DFT results

When trigonal RhC2O5 (P3) is calculated with r2SCAN+rVV10, the cell volume per atom is 13.0 A^3/atom. When Ba4SnC3 (C2/m) is calculated with r2SCAN meta-GGA, the calculated density is 4.50 g/cm^3, the ΔE vs. competing phases is 14 meV per atom and the cohesive energy per atom is 4.64 eV per atom.